[PET-MAD-S 1.6+D3(BJ) (machine-learned potential)] tetragonal scandium gallium aluminum nitride ScGaAl2N4 (P-42m), under biaxial strain of +1% in the (001) plane: mean lattice thermal conductivity at 300 K = 81.25 W/(m K), lattice thermal conductivity across the c axis at 300 K = 82.19 W/(m K), lattice thermal conductivity along the c axis at 300 K = 79.36 W/(m K), mean lattice thermal conductivity at 300 K with a single isotope of each element = 83.48 W/(m K)
[PET-MAD-S 1.6 (machine-learned potential)] orthorhombic tin silicide SnSi7 (Amm2), uniaxial strain ε = +2.25% along [001]: mean lattice thermal conductivity at 300 K = 44.90 W/(m K), mean lattice thermal conductivity at 300 K with a single isotope of each element = 49.67 W/(m K)